DFT results

1. W2S3Te in P3m1, +2% strain along the [11-20] axis, no transverse cell relaxation: r²SCAN+D3(BJ) total energy per atom referenced to zero strain 5.258 meV per atom, stress along the uniaxial loading direction (positive for tension) 4.190 GPa
2. SnPbGe2Te6 in P312, +1% (0001) biaxial strain, out-of-plane dimension fixed: HSE12s+SOC electronic density of states near the Fermi level (within about 0.2 eV) 0.210 states/eV per atom
3. Mg2CdAu3Zn2 in Immm: rev-vdW-DF2 theoretical band gap 0.0 eV
4. Hg2Cd2Se3Te in P-4m2: r²SCAN lowest q = 0 optical phonon frequency ν_opt (minus sign if imaginary) 13.05 cm⁻¹
5. BiMoN3 in Cmcm: GGA-PBEsol GH 26.50 GPa, Young's modulus (Voigt–Reuss–Hill average) 73.44 GPa, polycrystalline Poisson's ratio ν (Hill average) 0.386, longitudinal wave speed cL in a polycrystal 4.181 km s⁻¹, transverse sound velocity vt of the polycrystalline aggregate 1.805 km s⁻¹, Debye temperature (elastic) 250.9 K
6. BaNbSbO6 in Cm: GGA-PBEsol static dielectric constant 14
7. BaPt3 in R-3m: HSEsol electronic density of states near the Fermi level (within about 0.2 eV) 0.383 states/eV per atom
8. Ni2PdS4 in Cmmm, at 12 GPa: GGA-PBEsol average volume per atom 13 Å3/atom
9. Ca3BBiO3 in P6_3/mmc, keeping the Ca3BSbO3 lattice: r²SCAN mean distance to the closest neighbouring atom 1.995 Å, mean distance between the bismuth site and the 8 closest atoms 3.278 Å
10. AgAlC4P2N2 in Cmm2: DD-PBE0 theoretical minimum direct band gap 5.906 eV
11. CaPbTi2O6 in Pmm2: GGA-PBEsol (remark: doubtful: two programs disagree under PBEsol) K0 72 GPa
12. CdGa4Sb4Te in R3m, keeping the CdGa4Bi4Te lattice: PET-OMat-S+D3(BJ) (machine-learned potential) (remark: without LO-TO splitting) highest phonon wavenumber at q = 0 (without LO–TO splitting) 194 cm⁻¹
13. AgCu in Pmma: HSE (remark: doubtful: it includes the strain energy of another functional's geometry) E_f 0.1 eV per atom
14. InP, +2.4% strain along the [110] axis, no transverse cell relaxation: WC theoretical minimum direct band gap 0.268 eV; vs lab value: unstrained InP (sphalerite, F-43m): band gap = 1.35 eV (at Γ)
15. K2Li2SeTe in P4mm, -1.2% [110] uniaxial strain: r²SCAN total energy per atom referenced to zero strain 0.522 meV per atom, stress along the uniaxial loading direction (positive for tension) -0.520 GPa
16. Cd4Al2AsPN8 in Pm: PET-OMat-S (machine-learned potential) GH 67.42 GPa, Young's modulus (Voigt–Reuss–Hill average) 174.9 GPa, ω_max(Γ) of the simulation cell 896.8 cm⁻¹, mixing enthalpy with respect to Pmn21 Cd2AlPN4 and Pmn21 Cd2AlAsN4 4.748 meV per atom, polycrystalline Poisson's ratio ν (Hill average) 0.297, longitudinal wave speed cL in a polycrystal 6.338 km s⁻¹
17. TiCo2P2 in P-3m1: r²SCAN phonon resistivity ρph perpendicular to c at T = 300 K 29.96 uOhm cm, c-axis resistivity due to electron-phonon scattering at 300 K 24.58 uOhm cm, electron-phonon coupling strength λ 0.365, electron mean free path (EMFP) at 300 K 4.671 nm
18. marcasite-type RuN2, at a pressure of 3 GPa: GGA-PBEsol electronic density of states near the Fermi level (within about 0.2 eV) 0.368 states/eV per atom
19. CuScSiTe4 in I-4: DFT-LDA (remark: without LO-TO splitting) highest phonon wavenumber at q = 0 (without LO–TO splitting) 344 cm⁻¹
20. InAl2GaAsSb3 in Pm: r²SCAN average volume per atom 29 Å3/atom
21. Mg4IrCu in I422: PET-OMAD-S (machine-learned potential) average volume per atom 18 Å3/atom
22. SrCaBr2 in R-3m, +3% [1-100] uniaxial strain: BLYP (remark: without LO-TO splitting) highest phonon wavenumber at q = 0 (without LO–TO splitting) 167 cm⁻¹
23. GaAlAs2 in Pmm2: GFN1-xTB (tight binding) average volume per atom 23 Å3/atom
24. PtAu2Al in I-4m2: GGA-PBEsol crystallographic density Dx 16.28 g/cm³, mean distance to the closest neighbouring atom 2.793 Å, unit-cell parameter a 3.950 Å, cell length c 8.052 Å, mean distance between the gold site and the 12 closest atoms 2.811 Å